Calculated properties

compound, symmetry, method, energy of formation [eV per atom], experimental value
tetragonal NH4CsBr2, I41/amd, DFT (r2SCAN), -0.91, -
orthorhombic titanium tungsten boride (TiWB3), Cmcm, DFT (r2SCAN), -0.82, -
monoclinic RbRe2O4F7, P2/c, r²SCAN+rVV10, -2.37, -
tetragonal lanthanum cobalt indium germanide (La7Co4InGe12), P4/m, DFT (r2SCAN), -0.64, -
tetragonal Y-Hf-Co compound YHf2Co2, I4/mmm, DFT (r2SCAN), -0.14, -
K3Cu2InF9, C2/m, r²SCAN+U, -2.54, -
hexagonal Co-Ga-Al compound CoGa2Al6, P-62m, DFT (r2SCAN), -0.12, -
V3Mo2Cr2, C2/m, DFT (r2SCAN), -0.01, -
C13H10CrO5S, P-1, r²SCAN+rVV10, -0.27, -
Rb2HfBr5F, I4mm, r²SCAN+rVV10, -2.15, -
tetragonal Sr-Rh-Ir-Sn compound Sr2Rh3IrSn4, P-4m2, DFT (r2SCAN), -0.64, -
SmH2Br, R-3m, r²SCAN+rVV10, -1.26, -
monoclinic In-Sn compound In4Sn5, C2/m, DFT (r2SCAN), 0.06, -
orthorhombic lanthanum magnesium gold silicide (La3Mg2Au2Si4), Immm, DFT (r2SCAN), -0.77, -
monoclinic rubidium titanium chloride (RbTi2Cl7), P21/m, r²SCAN+U+rVV10, -2.01, -
V6RhGa, Pm-3, DFT (r2SCAN), -0.31, -
La2Ga2Sn, Cmcm, DFT (r2SCAN), -0.84, -
monoclinic Zr-Pt-Ga compound Zr3PtGa3, C2/m, DFT (r2SCAN), -0.83, -
tetragonal Ca-Pd-In compound Ca2PdIn, P4/mmm, DFT (r2SCAN), -0.60, -
rhombohedral Fe3C (iron carbide), R-3c, DFT (r2SCAN), 0.16, Fe3C (Pnma): formation enthalpy = 25.1 kJ/mol (298 K)
monoclinic iron ruthenium antimonide (FeRuSb4), P2/m, DFT (r2SCAN), -0.10, -
tetragonal V-Ir-Zn compound V3Ir4Zn, P4/mmm, DFT (r2SCAN), -0.52, -
triclinic C7H5BrO3, P-1, r²SCAN+rVV10, -0.39, -
C20H10F2N2O2, P-1, r²SCAN+rVV10, -0.10, -
tetragonal Ca-Zn-Al compound CaZn9Al2, I41/amd, DFT (r2SCAN), -0.16, -
tetragonal lanthanum palladium germanide (LaPd2Ge2), P4/nmm, DFT (r2SCAN), -0.88, -
hexagonal Ba-Al-Sn compound Ba5Al5Sn, P-6m2, DFT (r2SCAN), -0.44, -
orthorhombic Ce-Pd-Ga compound CePdGa, Pnma, DFT (r2SCAN), -0.86, -
monoclinic potassium lithium protactinium sulfide (K2LiPaS4), P2/m, r²SCAN+rVV10, -1.70, -
triclinic C13H13AgN4O3S, P-1, r²SCAN+rVV10, -0.13, -
Nb2PdAl3, P63/mmc, DFT (r2SCAN), -0.64, -
orthorhombic calcium palladium silicide (Ca2PdSi3), Fmmm, DFT (r2SCAN), -0.72, -